Crystal	Symmetry	Functional	Mean atomic volume [Å^3/atom]
ThNI	P4/nmm, #129	r²SCAN+D3(BJ)	26.2
In2Ni9Sb	P-3m1, #164	r2SCAN	12.6
In2BNP2	Cm	r²SCAN+SOC	17.1
CuCaSrBa2	P4/mmm, #123	vdW-DF-cx	43.2